Computed values

Sc4PtAuAg6 intermetallic (I4mm) was studied in hybrid DFT (HSE06), where its density of states within about 0.4 eV of the Fermi energy equals 0.341 states/eV per atom.

Within DFT (r2SCAN), CaIrPd intermetallic (Imma) is found to have a formation enthalpy of -0.59 eV per atom.

Within evGW0@PBEsol, the rubidium lithium copper arsenide RbLiCuAs (P2_1/m) (ε_biax = +1% in the (001) plane) is found to have a calculated direct gap Eg,dir of 1.368 eV.

Within DFT (r2SCAN), the tin lead silicide Sn6Pb5Si5 (P3m1) (keeping the Sn6Ge5Si5 lattice) is found to have an average nearest-neighbor distance of 2.520 angstrom and an average Pb-site bond length (4 nearest neighbors) of 2.657 angstrom.

the manganese beryllium zinc sulfide MnBeZn2S4 (I-42m) was studied in PET-OMat-S (machine-learned potential), where its formation enthalpy equals -0.81 eV per atom.

SbAlO3 (Cm) (on the lattice of SbGaO3) was studied in DFT (r2SCAN), where its me* equals 0.45 m_0.

Nb5As (Cmmm) was studied in PET-OMat-S (machine-learned potential), where its wavenumber of the lowest-lying optical phonon at the Brillouin zone centre (negative if imaginary) equals 64.03 cm⁻¹.

C7H6N4Se3 (P-1) (keeping the C7H6N4S3 lattice) was studied in DFT (LDA), where its calculated direct gap Eg,dir equals 1.283 eV.

Cd6BeS3Te4 (R3m) was studied in PET-MAD-S 1.6 (machine-learned potential), where its wavenumber of the lowest-lying optical phonon at the Brillouin zone centre (negative if imaginary) equals 18.02 cm⁻¹.

Within DFT-PBEsol, Na2Hg2CaBi2 intermetallic (R-3m) is found to have a formation enthalpy of -0.37 eV per atom.

Within DFT-PBEsol, the lanthanum manganese tin nitride LaMn2Sn2N (Cmmm) is found to have a magnetization M of 0.00 Bohr magnetons per atom.

Within TM, the barium scandium titanium oxide Ba3ScTi2O9 (P-3m1) is found to have a density of states within about 0.4 eV of the Fermi energy of 0.557 states/eV per atom.

Be2HgSSe2 (Cmc2_1) was studied in DFT-PBEsol, where its VRH shear modulus G equals 37.24 GPa, its E_Hill equals 95.43 GPa, its Hill-averaged Poisson ratio equals 0.281, its longitudinal acoustic velocity (polycrystalline average) equals 4.544 km s⁻¹ and its vt (polycrystal) equals 2.507 km s⁻¹.

the barium hafnium selenide Ba4Hf3Se10 (I4/mmm) was studied in HISS+SOC, where its calculated Eg equals 1.16 eV.

beta-berlinite (aluminum phosphate) (ε_biax = -2% in the (0001) plane) was studied in DFT (r2SCAN), where its calculated direct gap Eg,dir equals 6.244 eV.

Within PBEsol+DMFT, CrCu5P (P4/mmm) (remark: not the ground state) is found to have a largest paramagnetic-state d-shell local moment at long times of 4.277 μB and a maximum short-time (τ = 0) d-shell moment of 4.363 μB.